Simulation summary

hybrid DFT (HSE06) gives a Fe_Si center in 3C-SiC (F4̄3m) (in its lowest form at each charge) (remark: not checked against measurements) a (0/-1) charge transition level above the VBM at -1.5% hydrostatic volume change of 1.019 eV, a (0/-1) charge transition level above the VBM at +1.5% hydrostatic volume change of 0.958 eV, a defect level (0/-1) above E_v with -2% biaxial strain in the (001) plane, in the energetically preferred orientation of 1.055 eV, a defect level (0/-1) above E_v with +2% biaxial strain in the (001) plane, in the energetically preferred orientation of 0.927 eV and an ε(0/-1) − E_VBM for the lowest-energy orientation under [110] uniaxial stress at +1% strain of 0.966 eV.
DFT (r2SCAN) predicts that an O atom (bonded to 3 Ga at 1.82 to 1.97 Å) in glassy Ga₂O₃ (defect-free, quenched sample 3) (remark: such values missed their lab check; a learned potential made the glass) has a ¹⁷O NMR quadrupolar coupling parameter C_Q of 5.23 MHz and an EFG asymmetry parameter η of 0.63.
r2SCAN+rVV10 with PBEsol's Born charges and ε∞ predicts that anatase TiO₂ with 6 Ti replaced by Sn in a supercell of 8 formula units (one quasi-random cell, stress-free, space group C2/m, the ideal anatase cell's axes a ≤ b, single domain at 0 K and fixed strain) (remark: this method missed its lab check) has a ΔD/(ε_0 ΔE) along b between E = ±1 MV/cm of 14.6, a ΔP_b from 0 to 1 MV/cm (E ∥ b) of 1.20 μC/cm2 and an energy stored per unit volume in a 1 MV/cm field parallel to b of 0.61 J/cm³.
DFT (r2SCAN) gives an unsupported 0.78-nm-thick nanosheet with (001) faces, made of MoSi₂ (I4/mmm) (6 atomic layers, both faces Si-terminated and cut 1.29 Å above the next Mo layer, with 9.7 N atoms/nm² adsorbed in an ordered layer on the top face, 300 K, current along [010]) (remark: not checked against measurements; for the clean film: very sensitive to the Fermi level) a ballistic conductance normalized to the clean-film value in the same crystallographic direction of 1.57.
DFT (r2SCAN) predicts that Pd-doped Σ13 (510)[001] symmetric tilt grain boundary in bcc Mo (one solute atom per 0.76 nm²) (remark: this method missed its lab check) has a segregation energy at the most stable site, relative to a substitutional site in bulk Mo (negative = favorable segregation) of -0.97 eV.
DFT (r2SCAN) gives an O atom (bonded to 1 In, 1 Ga and 1 Zn at 1.84 to 2.16 Å) in In-Ga-Zn oxide (amorphous, 1:3:2 metal atomic ratio) (defect-free, quenched sample 3) (remark: such values missed their lab check; a learned potential made the glass) a ¹⁷O NMR quadrupolar coupling parameter C_Q of 4.77 MHz and an EFG asymmetry parameter η of 0.27.
harmonic transition-state theory on rev-vdW-DF2 gives the surface reaction CH₃CH(CH)NCHCNC(CH₂)CH₂(ads) + O(ads) → CH₃CH(C)NCHCNC(CH₂)CH₂(ads) + OH(ads) on Ni(111) (remark: this method missed its lab check on barriers) a log₁₀(k_1/s⁻¹), forward step, per site with θ = 1 for each adsorbed reactant, T = 200 °C of 0.2, a log₁₀(k_1/s⁻¹), forward step, per site with θ = 1 for each adsorbed reactant, T = 300 °C of 2.5, a log₁₀(k_1/s⁻¹), forward step, per site with θ = 1 for each adsorbed reactant, T = 400 °C of 4.1 and a log10(k_rev/s⁻¹) at 300 °C, per site at unit coverages of 3.1.
transition-state theory on r2SCAN+rVV10 gives bis(cyclopentadienyl)dihydridomolybdenum adsorbed on a full inhibitor layer of butanethiol (bound by BuSH → C4H9* + S* + ½ H2; 2.7 per nm²) on W(110) (clean surface) (1.48 nm² cell, gas at 10 Pa) (remark: not checked against measurements; with estimated vibrations) a log10(equilibrium coverage) of the molecularly adsorbed species at 250 °C, as a fraction of sites and with reactions neglected of -6.9.
hybrid DFT (HSE06) gives a Si_La center in hexagonal La₂O₃ (remark: this charge state isn't settled) a nearest-neighbour distance d_NN of Si (neighbour: O), charge +1 of 1.65 Å, a silicon displacement from the lattice site in the +1 charge state of 0.89 Å, a nearest-neighbour distance d_NN of Si (neighbour: O), charge -1 of 1.73 Å and a silicon displacement from the lattice site in the -1 charge state of 0.95 Å.
hybrid DFT (HSE06) gives Hf on In's site next to a vacancy of Ga in InGaZnO4 (P2/m) (Ga and Zn ordered in rows, charge -1, spin 1/2, on the In site with 6 O at a mean 2.19 Å, about C1 symmetry, nucleus: In with 6 O at 2.13 to 2.22 Å, 4.87 Å from the atom with the most spin) (remark: the isotropic part lacks core polarization) an isotropic hyperfine coupling constant a_iso for ¹¹⁵In of -4.25 MHz and an anisotropic ¹¹⁵In hyperfine interaction constant b (A∥ = a + 2b) of 0.27 MHz.
transition-state theory on HSE06-D3(BJ)//r2SCAN+rVV10 predicts that the reaction O-H* + Ru(EtCp)(dmpd) → O-Ru(EtCp)* + Hdmpd (Ru(EtCp)(dmpd) = (2,4-dimethylpentadienyl)(ethylcyclopentadienyl)ruthenium) at a full inhibitor layer of bis(dimethylamino)dimethylsilane (bound by SiMe2(NMe2)2 + H* → SiC4H12N* + C2H7N; 2.1 per nm²), less one molecule per cell, on amorphous SiO2 with 4.1 OH per nm² (1.45 nm² cell, gas at 10 Pa) (remark: not checked against measurements; from a constrained structure, not a true saddle; one patch of a glass that a learned potential made; the reference layer relaxed to a lower form; the slab has a lower form; with estimated vibrations) has a k_B T² d ln k/dT for the reaction from the adsorbed state at 250 °C of 1.19 eV, a base-10 logarithm of the unimolecular rate constant from the adsorbed state in s⁻¹ at 250 °C of 1.9, a log10(k_rev/s⁻¹) at 250 °C of 12.1 and a log10 of the reaction probability at 250 °C of -9.1.
ωB97X-D3(BJ) predicts that the vapor-phase conversion of Zn(C₂H₅)₂ and Al(CH₃)₃ into Zn(C₂H₅)(CH₃) and Al(C₂H₅)(CH₃)₂ by exchange of ligands has a length of the newly formed Zn–C bond in the first product of 1.94 Å, a first-product Mayer bond order for the newly created Zn–C bond of 1.01, a Hirshfeld atomic charge of zinc in product 1 of 0.48 e, a new Al–C bond length in the second product of 1.96 Å, a BO_Mayer(Al–C) of the new bond in product 2 of 1.01 and a Hirshfeld charge on Al in the second product of 0.58 e.
r2SCAN+rVV10 gives Al-substituted polar orthorhombic Hf₀.₅Zr₀.₅O₂ with Al on 12.5% of cation sites and 3.12% of the O sites vacant to compensate it ((001) film at 0% biaxial strain, one quasi-random Hf14Zr14Al4O62 cell) (remark: not checked against measurements; a more distorted form of the stress-free polar phase is lower) a mean optical dielectric constant of 4.68.
PBEsol + Landauer transport predicts that the Σ3 (110)/(114)[1-10] asymmetric tilt grain boundary in L12 Al3Sc (remark: the same calculation in r2SCAN missed its lab check on pure metals' clean boundaries; a lower structure may exist) has a specific resistance of 1.48 fΩ m², a ⟨R⟩ for electrons impinging from the (110) grain of 45.9 %, a ⟨R⟩ for electrons impinging from the (114) grain of 46.4 % and a Landauer conductance per unit area of 0.3107 ×10¹⁵ S/m².
harmonic transition-state theory on optB88-vdW//rev-vdW-DF2 gives the reaction tmm* → CH2C(CH)CH2* + H* on Ru(0001) (tmm: trimethylenemethane) (remark: the same calculation in rev-vdW-DF2 missed its lab check on barriers) a lg(k_fwd/s⁻¹) at 200 °C of 5.0, a lg(k_fwd/s⁻¹) at 300 °C of 6.4, a lg(k_fwd/s⁻¹) at 400 °C of 7.4 and a log10(k_rev/s⁻¹) at 300 °C, per site at unit coverages of 8.0.
DD-r2SCAN predicts that an Oᵢ center in Si (in the lowest form on its migration path) (remark: the same calculation in r2SCAN missed its lab check) has a minimum principal component of the elastic dipole tensor for q = 0 (positive = expansive) of 2.4 eV, an intermediate eigenvalue of the elastic dipole tensor in charge state 0 (positive for lattice expansion) of 2.4 eV and an elastic dipole tensor, max. principal value (q = 0, > 0 for expansion) of 18.0 eV.
r2SCAN + Boltzmann transport with a constant relaxation time predicts that YAuAl (Pnma) (r2SCAN structure, axes b < a < c) (remark: this method missed its lab check on Hall coefficients for a constant mean free path; a component's sign depends on the scattering that is assumed; so anisotropic that a polycrystal's value can lie far from the mean) has an ordinary low-field Hall coefficient R_H for B ∥ a at 295 K (negative for electrons) of 6.77 ×10⁻¹⁰ m³/C, an ordinary R_H at 295 K (H ∥ b, low-field limit, negative if electron-like) of 1.34 ×10⁻¹⁰ m³/C, an initial slope dρ_H/dB of the ordinary Hall resistivity at 295 K for B ∥ c (negative if electron-like) of 3.35 ×10⁻¹⁰ m³/C and a directional mean of the ordinary Hall coefficient for ω_cτ ≪ 1 at 295 K (R_H < 0 for electrons) of 3.82 ×10⁻¹⁰ m³/C.
scalar-relativistic MP2 predicts that an isolated neutral Nb–Cs atom pair (lowest electronic state found, relative to the separate atoms) (remark: not checked against measurements) has an interatomic potential at 0.35 Å of 8599.0 eV, an interatomic potential at 0.4 Å of 5918.7 eV, an interatomic potential at 0.45 Å of 4263.1 eV, an interatomic potential at 0.5 Å of 3173.9 eV, an interatomic potential at 0.6 Å of 1825.9 eV and an interatomic potential at 0.7 Å of 1063.7 eV.
RPBE on r2SCAN geometries gives Ta diffusion via vacancies in CuAl₂ (I4/mcm) (on Al's site, paired with a vacancy of Al, rich limits set by the pure elements or spontaneous vacancies, ignoring other compounds) (remark: the same calculation in r2SCAN missed its lab check; diffusion in real samples may be far faster) a Cu-rich activation energy for diffusion via equilibrium vacancies of 1.81 eV and an Al-rich activation energy for diffusion via equilibrium vacancies of 2.04 eV.
ωB97M-V/SMD//B3LYP-D4 with 12 explicit outer waters and a learned potential's vibrations gives the aqueous conversion of [Ga(CH3N5)2(OH)2(H2O)2]⁺ (octahedral, singlet, ligand bound by 2 ring N, protonated at ring N ×2) to [Ga(CH3N5)2(OH)2(H2O)]⁺ (trigonal bipyramidal, singlet, ligand bound by 2 ring N, protonated at ring N ×2) (balanced by liquid water; ligand, in any protonation state: 5-aminotetrazolate) (remark: not checked against measurements; unsure by about 10 kJ/mol; a structure keeps a stray imaginary mode) a standard ΔG at 25 °C of 5.0 kJ mol⁻¹.
RPBE//r2SCAN+rVV10 predicts that a-Si₃N₄ with mixed NH₂/NH termination (restructured, 0.9 NH₂ groups/nm² exchanged for F) (1.16 nm² cell) (remark: one patch of a glass that a learned potential made) has a shift of the vacuum level from the unmodified surface, relative to the potential deep in the slab of 0.07 eV.
DFT (r2SCAN) gives a Co_Hf center in monoclinic HfO₂ (net spin 5 μB at charge 0 and 4 μB at charge -1) (remark: the same atoms are lower as another defect; the spin is unsure; the host also self-traps holes; such barriers missed their lab check, and real ones can be far lower) a classical activation energy for hole capture at charge -1, from the CC diagram of 0.00 eV and an activation barrier for capture of a hole at charge -1, Marcus model of 0.00 eV.
DD-r2SCAN predicts that a Mn_Si center in zinc-blende Si₀.₅Ge₀.₅ (an ordered alloy, net spin 4 μB at charge -1 and 5 μB at charge -2) (remark: from an extrapolated curve; such barriers missed their lab check, and real ones can be far lower) has a classical activation energy for hole capture at charge -2, from the CC diagram of 1.43 eV.
r2SCAN+rVV10 predicts that an isolated slab with 8 metal-atom layers built from bulk ferroelectric Pca21 Hf₀.₅Zr₀.₅O₂ in the (011) orientation (polar axis c, Hf and Zr in alternate planes, with 2 × (OH⁻ added on the positive face and H⁺ added on the negative face) per 37 Å² cell) (remark: the same calculation in HSE06 missed its lab check; sensitive to the arrangement of H; the k-mesh can miss a band edge) has an ionisation energy I from bulk E_v at the surface with positive bound charge of 6.11 eV and a depth of the bulk valence band maximum below the vacuum level of the negative polar face of 5.26 eV.